First-principles data

r²SCAN predicts that the lanthanum yttrium gallium carbide LaY<sub>2</sub>GaC (P4/mmm) has a volume-specific absorption cross-section σ<sub>abs</sub>/V of a small sphere in H₂O (400–700 nm) of 16 μm²/μm³ and a volume-specific absorption cross-section σ<sub>abs</sub>/V of a small sphere in H₂O (700–1350 nm) of 4.3 μm²/μm³.